PuSi (plutonium silicide) (Pnma), (010) surface plane; DFT (r2SCAN); surface energy γ 1.24 J m-2
LaTa₂Ge₂ (lanthanum tantalum germanide) (I4/mmm); DFT (r2SCAN); cell volume per atom 20.7 Å^3/atom